At the DFT-r2SCAN level, barium zirconium tin oxide (Ba2ZrSnO6) (P4/mmm) shows an average volume per atom of 15 Å^3/atom.
At the DFT-PBEsol level, titanium vanadium oxide (TiVO4) (Pmn21) (+4.5% shear deformation between [001] and [100]) shows an avg. NN distance rNN of 1.797 Å, a minimum first-shell distance around O of 1.708 Å and a longest O bond length in the first coordination shell of 1.949 Å.